First-principles data

Task: estimate the ωB97M-V//ωB97X-D3(BJ) result for gaseous CrO2(OiPr)2 (name: diisopropoxodioxochromium).
Answer: O 2p contribution to the hole orbital after ionisation without geometry relaxation 77 %, C 2p contribution to the hole orbital after ionisation without geometry relaxation 15 %, H 1s contribution to the hole orbital after ionisation without geometry relaxation 6 % and r_rms (ionized orbital, vertical ionization) 2.1 Å

Task: estimate the ωB97M-V//ωB97X-D3(BJ) result for gaseous WF6(thf) (name: hexafluoro(tetrahydrofuran)tungsten).
Answer: O 2p contribution to the hole orbital after ionisation without geometry relaxation 61 %, H 1s contribution to the hole orbital after ionisation without geometry relaxation 21 %, C 2p contribution to the hole orbital after ionisation without geometry relaxation 13 % and r_rms (ionized orbital, vertical ionization) 1.5 Å